Simulation summary

When CoPS4 [C2/m] is calculated with r²SCAN+rVV10, the effective mass of electrons is 2.09 m_e.
We ran r²SCAN+D3(BJ) on Hf2SnS6 [P-3m1] and found that its mean atomic volume is 23 Å³/atom.
We ran PBEsol on SrAg2PbS4 [I-42m] (under uniaxial strain of +1.5% in the [100] direction) and found that its average DOS within approximately ±0.2 eV of the Fermi level is 0.536 states/eV per atom, its strain energy is 1.288 meV per atom and its uniaxial stress (tension positive) is 1.218 GPa.
We ran r²SCAN+SOC on IrPtSn4 [P4/mmm] ((001) plane strained biaxially by +1.6%, remaining dimensions unchanged) and found that its strain energy is 8.452 meV per atom and its half-trace of the in-plane stress tensor (compression negative) is 3.816 GPa.
When Ca2N2F [C2/c] ((001)-plane biaxial strain: +2%) is calculated with r2SCAN, the calculated E_gap is 0.0 eV.
When Sr2SiO4 [Fddd] is calculated with PET-MAD-S 1.6 (machine-learned potential), the shear modulus (VRH average) is 33.72 GPa, the E_VRH is 90.20 GPa, the VRH Poisson's ratio is 0.337, the longitudinal sound speed in the polycrystalline material is 5.720 km/s, the transverse wave speed c_T in a polycrystalline solid is 2.834 km/s and the Debye temperature from elastic constants is 383.1 K.
When Mg2Hg3S4Se [R3m] is calculated with PET-OMAD-S (machine-learned potential), the lowest optical-branch frequency at the BZ center (negative for an imaginary mode) is 17.64 cm-1.
We ran PBEsol on RbK2InCl4 [P2/m] (+0.75% biaxial strain in the (001) plane) (remark: without LO-TO splitting) and found that its ω_max(Γ) is 146 cm-1.
When CaZrP2 [R-3m] is calculated with PET-OMAD-S (machine-learned potential), the E_form is -1.3 eV per atom.
When K3RbGe2As4 [Cm] (uniaxial ε_[100] = +2%, ε_⊥ = 0) is calculated with r2SCAN, the strain energy is 1.454 meV per atom and the uniaxial stress (tension positive) is 0.718 GPa.
We ran r2SCAN on L12 FePd3 [Pm-3m] (remark: without LO-TO splitting) and found that its ω_max(Γ) is 218 cm-1.
When Ba3La [P4/mmm] is calculated with WC, the average band velocity magnitude at E_F is 3.271 10⁵ m/s and the C13 is 10.90 GPa.